Simulation summary

When AgCu6In (space group P-6m2) is calculated with PET-MAD-S 1.6 (machine-learned potential), the enthalpy of formation is 0.06 eV atom⁻¹.

When Co2AlGaGe2 (space group P2_1/c) (2/2 superlattice) is calculated with GGA-PBEsol, the enthalpy of formation is -0.31 eV atom⁻¹.

When Zr3Cu2In (space group P4/mmm) is calculated with BEEF-vdW, the enthalpy of formation is -0.17 eV atom⁻¹.

When Zr2SnPt (space group Amm2) (1 + 1 superlattice) is calculated with LDA (remark: doubtful: it includes the strain energy of another functional's geometry), the enthalpy of formation is -0.72 eV atom⁻¹.

We ran GGA-PBEsol on SiGe3C (space group Imm2) and found that its enthalpy of formation is 0.36 eV atom⁻¹.

When Rb2CuAuC4 (space group P4/mmm) (2/2 superlattice) is calculated with r2SCAN+D3(BJ) (remark: doubtful: it includes the strain energy of another functional's geometry), the enthalpy of formation is 0.20 eV atom⁻¹.

We ran GGA-PBEsol on Hf2CoPt (space group P21/m) and found that its enthalpy of formation is -0.77 eV atom⁻¹.

We ran r²SCAN on Li2RuIrNi2Ga2 (space group P-4m2) (2/2 superlattice) and found that its enthalpy of formation is -0.29 eV atom⁻¹.